With r2SCAN+rVV10, we obtain for a ferroelectric o-phase (Pca21) ZrO$_2$ (111) layer between two grounded Ru (0001) contacts (6 cation planes thick, hcp Ru strained to fit the film, abrupt single-domain model, polarization counted from cubic fluorite, with 1 O added for each outermost cation at its top interface) (remark: not checked against measurements) a shift in the average of the top and bottom electron barriers on switching the polarization from down to up of -0.32 eV, an energy difference between polarization states (up minus down) of -0.52 J m⁻² and a top-electrode voltage that equalises the energies of the two polarisation states (to first order) of 0.86 V. With RPBE on r2SCAN+rVV10 geometries, we obtain for a shorted capacitor of polar (Pca21) Hf0.5Zr0.5O2 (001) between Ti-ended TiN(111) electrodes (8 cation planes thick, ordered alloy, rock-salt TiN strained to fit the film, abrupt single-domain model, polarization counted from cubic fluorite, with Zr in place of all the outermost cations at its top interface) (remark: not checked against measurements; electrons in the film probably pin an interface's barrier) a shift in the average of the top and bottom electron barriers on switching the polarization from down to up of -0.07 eV. With LDA on r2SCAN+rVV10 geometries, we obtain for a w-AlN(0001) capacitor (Pt(111) electrodes, shorted, V = 0) (8 cation planes thick, fcc Pt strained to fit the film, abrupt single-domain model, with 1/3 N added for each outermost cation at its top interface) (remark: not checked against measurements; an electrode reconstructed) a shift in the average of the top and bottom electron barriers on switching the polarization from down to up of 0.20 eV and an energy difference between polarization states (up minus down) of 0.10 J m⁻². With r2SCAN+rVV10, we obtain for a wurtzite Al$_{0.67}$Sc$_{0.33}$N(0001) capacitor with Ru(0001) electrodes under short-circuit boundary conditions (8 cation planes thick, ordered alloy with zigzag chains of the rarer cation, hcp Ru strained to fit the film, abrupt single-domain model, with 1/3 N added for each outermost cation at its top interface) (remark: not checked against measurements) a shift in the average of the top and bottom electron barriers on switching the polarization from down to up of -0.20 eV, an energy difference between polarization states (up minus down) of -1.16 J m⁻² and a top-electrode voltage that equalises the energies of the two polarisation states (to first order) of 0.54 V. Calculations on a shorted capacitor of polar (Pca21) HfO2 (111) between Ru(0001) electrodes (6 cation planes thick, hcp Ru strained to fit the film, abrupt single-domain model, polarization counted from cubic fluorite, with 1/2 O removed and 1/2 F added for each outermost cation at its top interface) with TASK on r2SCAN+rVV10 geometries (remark: not checked against measurements) yield a shift in the average of the top and bottom electron barriers on switching the polarization from down to up of 0.04 eV. With LDA on r2SCAN+rVV10 geometries, we obtain for a slab of Pca2_1 Hf$_{0.5}$Zr$_{0.5}$O$_2$(111) in contact on both sides with the (111) surface of short-circuited platinum electrodes (6 cation planes thick, ordered alloy, fcc Pt strained to fit the film, abrupt single-domain model, polarization counted from cubic fluorite, with La in place of all the outermost cations and 1/2 O removed for each outermost cation at its top interface) (remark: not checked against measurements; an electrode reconstructed) a shift in the average of the top and bottom electron barriers on switching the polarization from down to up of -0.13 eV and an energy difference between polarization states (up minus down) of 0.03 J m⁻². With RPBE on r2SCAN+rVV10 geometries, we obtain for a ferroelectric o-phase (Pca21) Hf$_{0.5}$Zr$_{0.5}$O$_2$ (111) layer between two grounded Ru (0001) contacts (6 cation planes thick, ordered alloy, hcp Ru strained to fit the film, abrupt single-domain model, polarization counted from cubic fluorite, with Ta in place of the metal of the electrode's first plane at its top interface) (remark: not checked against measurements; an electrode reconstructed) a shift in the average of the top and bottom electron barriers on switching the polarization from down to up of -0.14 eV and an energy difference between polarization states (up minus down) of 0.29 J m⁻². With TASK on r2SCAN+rVV10 geometries, we obtain for a ferroelectric o-phase (Pca21) Hf$_{0.5}$Zr$_{0.5}$O$_2$ (001) layer between two grounded Mo (110) contacts (8 cation planes thick, ordered alloy, bcc Mo strained to fit the film, abrupt single-domain model, polarization counted from cubic fluorite, with Sc in place of all the outermost cations and 1/2 O removed for each outermost cation at its top interface) (remark: not checked against measurements) a shift in the average of the top and bottom electron barriers on switching the polarization from down to up of -0.95 eV. Calculations on a shorted capacitor of polar (Pca21) Hf0.5Zr0.5O2 (001) between O-ended IrO2(100) electrodes (8 cation planes thick, ordered alloy, rutile IrO2 strained to fit the film, abrupt single-domain model, polarization counted from cubic fluorite, with 1 O added for each outermost cation at its top interface) with LDA on r2SCAN+rVV10 geometries (remark: not checked against measurements; carriers spilled into the film in r2SCAN+rVV10, so barriers and fields reflect a pinned band edge, not the interface) yield a shift in the average of the top and bottom electron barriers on switching the polarization from down to up of 1.45 eV. With TASK on r2SCAN+rVV10 geometries, we obtain for a zero-bias junction of FE ZrO$_2$(001) (Pca2_1) with Ti-terminated TiN(111) on both sides (8 cation planes thick, rock-salt TiN strained to fit the film, abrupt single-domain model, polarization counted from cubic fluorite, with 1/2 O removed and 1/2 N added for each outermost cation at its top interface) (remark: not checked against measurements; a band edge is near the Fermi level in r2SCAN+rVV10, so carriers may spill into the film; electrons in the film probably pin an interface's barrier) a shift in the average of the top and bottom electron barriers on switching the polarization from down to up of -0.14 eV. Calculations on a wurtzite Al$_{0.67}$Sc$_{0.33}$N(0001) film sandwiched between Ti-terminated TiN(111) electrodes under short-circuit conditions (8 cation planes thick, ordered alloy with zigzag chains of the rarer cation, rock-salt TiN strained to fit the film, abrupt single-domain model, with 1/3 N removed and 1/3 O added for each outermost cation at its top interface) with LDA on r2SCAN+rVV10 geometries (remark: not checked against measurements; the electrode is strained by up to 5.6%; a band edge may be pinned at the Fermi level) yield a shift in the average of the top and bottom electron barriers on switching the polarization from down to up of -0.32 eV. Calculations on a ferroelectric o-phase (Pca21) HfO$_2$ (001) layer between two grounded W (110) contacts (8 cation planes thick, bcc W strained to fit the film, abrupt single-domain model, polarization counted from cubic fluorite, with 1/2 O removed for each outermost cation at its top interface) with PBEsol on r2SCAN+rVV10 geometries (remark: not checked against measurements) yield a shift in the average of the top and bottom electron barriers on switching the polarization from down to up of -0.46 eV and an energy difference between polarization states (up minus down) of 0.21 J m⁻².